First-principles data

| Formula | Symmetry | Case | measured | Theory | Formation energy [eV atom⁻¹] |
|---|---|---|---|---|---|
| ZnAuTa | #216 | - | - | r²SCAN | 0.4 |
| GaNiMg₂ | #216 | - | - | r²SCAN | -0.1 |
| BaMgI4 | P21/c | - | - | HSEsol | -1.6 |
| ZrIBr₂ | #38 | - | - | HSEsol | -1.4 |
| V₇O₅ | #139 | - | - | r²SCAN | -1.8 |
| Cs2Fe(SO4)F2 | P21 | - | - | r2SCAN+U | -2.2 |
| MgO₂ | #166 | no spin | MgO2 (Pa-3): formation enthalpy -148.9 kcal/mol (298 K) | r2SCAN+rVV10 | -1.8 |
| FeNaF₃ | #62 | - | - | r2SCAN+rVV10 | -2.6 |